DFT (LDA) run on ZrSe2 (R-3m) finished: K0 = 36 GPa
MACE-MPA-0 (machine-learned potential) run on AlNaAsH (P6_3mc) finished: K0 = 37 GPa
DFT-HSE06 run on Mo3Mg (Pm-3n), on the lattice of Mo3Zn finished: K0 = 252 GPa
PET-OMat-S (machine-learned potential) run on Ga2NbTi2 (P4/mbm) finished: K0 = 130 GPa
SevenNet-0 (machine-learned potential) run on Al6IrLa (P4/mmm) finished: K0 = 92 GPa
DFT-r2SCAN run on CaB2O3F2 (P31m) finished: K0 = 91 GPa
DFT-r2SCAN run on Ac2SeH4 (R-3m) finished: K0 = 64 GPa
MACE-MPA-0 (machine-learned potential) run on FeSrSb2O6 (R3), lattice fixed to that of CaFeSb2O6 finished: K0 = 89 GPa
DFT-HSE06 run on Ta4Mn (I4/m) finished: K0 = 217 GPa
DFT-r2SCAN run on Ni2TiZrSi2 (P-4m2) finished: K0 = 162 GPa
DFT-PBEsol run on PdZrSi (P-62m) finished: K0 = 175 GPa
DFT-PBEsol run on In4La3Ge2 (C2/m) finished: K0 = 59 GPa
PET-MAD-S 1.6+D3(BJ) (machine-learned potential) run on ZnAs2F12 (P-1) finished: K0 = 24 GPa
SevenNet-l3i5 (machine-learned potential) run on VFe5Al4 (P4/mmm) finished: K0 = 194 GPa
DFT-r2SCAN run on C15 Co2Ti finished: K0 = 228 GPa
DFT-PBEsol run on GaZnNb (P6_3/mmc) finished: K0 = 152 GPa
DFT-r2SCAN run on CsGeBiBr6 (P312) finished: K0 = 12 GPa
MACE-MPA-0 (machine-learned potential) run on Sc2GeS4 (C2/m) finished: K0 = 56 GPa
DFT-r2SCAN run on Au3Ti (Pm-3m) finished: K0 = 142 GPa
DFT-PBEsol run on AlPtTcTi (F-43m) finished: K0 = 225 GPa
PET-OMat-S (machine-learned potential) run on Sc4RhCo2Zn (R-3m) finished: K0 = 104 GPa
DFT-r2SCAN run on PtBaP6 (C2/m) finished: K0 = 52 GPa
DFT-r2SCAN run on CoY3C4 (C2/m) finished: K0 = 121 GPa
MACE-MPA-0 (machine-learned potential) run on AuMn3Nb2 (P6_3/mmc) finished: K0 = 176 GPa
DFT-r2SCAN run on rocksalt ThS finished: K0 = 123 GPa [experiment: bulk modulus 145 GPa (powder, isothermal, static compression)]
PET-MAD-S 1.6 (machine-learned potential) run on Na2ScBiSe2S2 (P2/m) finished: K0 = 42 GPa
DFT-r2SCAN run on NiCoZr2Sb2 (P-4m2) finished: K0 = 139 GPa
SevenNet-l3i5 (machine-learned potential) run on SrHOI (C2/m), on the lattice of SrHOBr finished: K0 = 38 GPa
PET-OMat-S (machine-learned potential) run on Pd8Zn2Bi (C2/m) finished: K0 = 134 GPa
BEEF-vdW run on In2Ir (Fm-3m) finished: K0 = 97 GPa
PET-OMAD-S (machine-learned potential) run on Ga3Pt5 (Pbam) finished: K0 = 192 GPa
HSE06+D3(BJ) run on MoTaSSe3 (P-3m1), at 8 gigapascals finished: K0 = 111 GPa